DFT results

r2SCAN+rVV10 gives osmium diselenide (C2/m, monoclinic) a d_NN(Os–Se) of 2.38 Å.
r2SCAN predicts that LaCa2Si4 (Immm, orthorhombic) has a Si–Si nearest-neighbor distance of 2.39 Å, a d_NN(Ca–Si) of 3.08 Å and a d_NN(La–Si) of 3.22 Å.
r2SCAN+U+rVV10 predicts that K2NaVBr6 (Fm-3m) has a d_NN(V–Br) of 2.53 Å, a d_NN(Na–Br) of 2.79 Å and a d_NN(K–Br) of 3.77 Å.
r2SCAN+rVV10 gives InIrBr6 (C2) a d_NN(Ir–Br) of 2.49 Å and a d_NN(In–Br) of 2.68 Å.
r2SCAN predicts that Pu3NdNa4S8 (R-3m, rhombohedral) has a d_NN(Pu–S) of 2.81 Å, a d_NN(Nd–S) of 2.84 Å and a d_NN(Na–S) of 2.93 Å.
r2SCAN gives Cr5Si3B (P63/mcm, hexagonal) a d_NN(Cr–B) of 2.09 Å, a Cr–Cr nearest-neighbor distance of 2.36 Å and a d_NN(Cr–Si) of 2.43 Å.
r2SCAN gives CuCo2Ta (P4/mmm, tetragonal) a d_NN(Co–Cu) of 2.53 Å and a d_NN(Ta–Co) of 2.53 Å.
r2SCAN+rVV10 predicts that La6PtBr10 (P-1) has a d_NN(La–Pt) of 2.83 Å and a d_NN(La–Br) of 3.01 Å.
r2SCAN predicts that Ba2Au4Ga3Bi (P-4m2) has a d_NN(Au–Ga) of 2.56 Å, a d_NN(Au–Bi) of 2.91 Å and a d_NN(Ba–Au) of 3.51 Å.
r2SCAN+rVV10 predicts that C8H7NO6 (P21/m, monoclinic) has a d_NN(H–O) of 0.98 Å, a d_NN(H–N) of 1.05 Å, a d_NN(C–H) of 1.08 Å, a d_NN(C–O) of 1.21 Å and a C–C nearest-neighbor distance of 1.38 Å.
r2SCAN gives NiCrBaAs2 (I-4m2, tetragonal) a d_NN(Cr–As) of 2.43 Å, a d_NN(Ni–As) of 2.43 Å and a d_NN(Ba–As) of 3.42 Å.
r2SCAN+U gives Fe7H4P6O24 (P-1, triclinic) a d_NN(H–O) of 1.00 Å, a d_NN(P–O) of 1.49 Å and a d_NN(Fe–O) of 1.99 Å.
r2SCAN predicts that Cu4Pd2La3 (C2/m, monoclinic) has a Cu–Cu nearest-neighbor distance of 2.41 Å, a d_NN(Pd–Cu) of 2.56 Å, a d_NN(La–Pd) of 3.13 Å and a d_NN(La–Cu) of 3.14 Å.
r2SCAN+rVV10 predicts that ScMnBa2Te5 (Cmc21, orthorhombic) has a d_NN(Mn–Te) of 2.61 Å, a d_NN(Sc–Te) of 2.85 Å and a d_NN(Ba–Te) of 3.43 Å.
r2SCAN predicts that Os2MgSr3O9 (P-3m1, trigonal) has a d_NN(Os–O) of 1.91 Å, a d_NN(Mg–O) of 2.03 Å and a d_NN(Sr–O) of 2.73 Å.
r2SCAN predicts that RuMn4Nb (F-43m, cubic) has a Mn–Mn nearest-neighbor distance of 2.41 Å, a d_NN(Mn–Ru) of 2.84 Å and a d_NN(Nb–Mn) of 2.84 Å.
r2SCAN predicts that ordered Ba0.75Sr0.25 (P-6m2, hexagonal) has a d_NN(Ba–Sr) of 4.44 Å and a Ba–Ba nearest-neighbor distance of 4.50 Å.
r2SCAN+U gives V2NbSr3O9 (P2, monoclinic) a d_NN(V–O) of 1.79 Å, a d_NN(Nb–O) of 1.96 Å and a d_NN(Sr–O) of 2.69 Å.
r2SCAN gives magnesium aluminate (R3m, rhombohedral) a d_NN(Al–O) of 1.81 Å and a d_NN(Mg–O) of 1.91 Å.
r2SCAN predicts that Nb4MnSi (P4/mcc) has a Mn–Mn nearest-neighbor distance of 2.55 Å, a Si–Si nearest-neighbor distance of 2.55 Å and a d_NN(Nb–Mn) of 2.65 Å.
r2SCAN gives Cu2Mg2Y (I4/mmm, tetragonal) a Cu–Cu nearest-neighbor distance of 2.36 Å, a d_NN(Mg–Cu) of 2.70 Å and a d_NN(Y–Cu) of 3.10 Å.
r2SCAN+rVV10 gives BiTlSeS (R3m, rhombohedral) a d_NN(Bi–S) of 2.86 Å, a d_NN(Bi–Se) of 2.93 Å and a d_NN(Tl–S) of 3.14 Å.
r2SCAN gives K5TlF6 (C2/m) a d_NN(K–F) of 2.62 Å and a d_NN(Tl–F) of 2.74 Å.
r2SCAN predicts that V4Ge2N (Pbam, orthorhombic) has a d_NN(V–N) of 1.98 Å and a d_NN(V–Ge) of 2.51 Å.
r2SCAN+U+rVV10 gives CrIn4Cl7 (C2/m, monoclinic) a d_NN(Cr–Cl) of 2.38 Å and a d_NN(In–Cl) of 2.68 Å.
r2SCAN predicts that HgAcRbO3 (P21/m, monoclinic) has a d_NN(Hg–O) of 1.95 Å, a d_NN(Ac–O) of 2.50 Å and a d_NN(Rb–O) of 2.77 Å.
r2SCAN+rVV10 predicts that Sn3KCl7 (C2/m, monoclinic) has a d_NN(Sn–Cl) of 2.79 Å and a d_NN(K–Cl) of 3.09 Å.
r2SCAN+rVV10 gives KDyMgCl6 (P-31c) a d_NN(Mg–Cl) of 2.51 Å, a d_NN(Dy–Cl) of 2.63 Å and a d_NN(K–Cl) of 3.08 Å.
r2SCAN predicts that Ga5ZnAg2 (C2/m, monoclinic) has a d_NN(Ag–Ga) of 2.72 Å, a Ga–Ga nearest-neighbor distance of 2.72 Å and a d_NN(Zn–Ga) of 2.72 Å.
r2SCAN+U+rVV10 gives K3CaCr2Cl9 (P-3m1) a d_NN(Cr–Cl) of 2.46 Å, a d_NN(Ca–Cl) of 2.64 Å and a d_NN(K–Cl) of 3.49 Å.
r2SCAN gives YPt2AlSi (P4/nmm) a d_NN(Pt–Si) of 2.34 Å, a d_NN(Pt–Al) of 2.53 Å and a d_NN(Y–Pt) of 3.15 Å.
r2SCAN+rVV10 gives C11H8Cl2N2OS (P-1, triclinic) a d_NN(H–N) of 1.04 Å, a d_NN(C–H) of 1.08 Å, a d_NN(C–O) of 1.23 Å, a d_NN(C–N) of 1.31 Å, a C–C nearest-neighbor distance of 1.36 Å and a d_NN(C–S) of 1.72 Å.